Task: estimate the ωB97X-D3(BJ) result for gaseous GeHF2Cl⁺ (doublet, cation of: chlorodifluorogermane).
Answer: F-Ge-F angle 112 degrees, smallest F-Ge-H angle 120 degrees and largest F-Ge-H angle 121 degrees